monoclinic LaBiO4 (space group C2/c) by r2SCAN+rVV10 => incompressibility 131 GPa
cubic Hf4C3N (space group Pm-3m) by phonons alone in r2SCAN, at 300 K => electron mean free path at room temperature 12.5 nm